According to r²SCAN, W segregated at the Σ5 (310)[001] symmetric tilt grain boundary in fcc Cu (replacing copper 3.3 Å from the grain-boundary plane, one solute atom for every 0.81 nm²) (remark: this method missed its lab check) has a solute binding energy relative to a substitutional site in bulk Cu, negative if bound of -0.22 eV.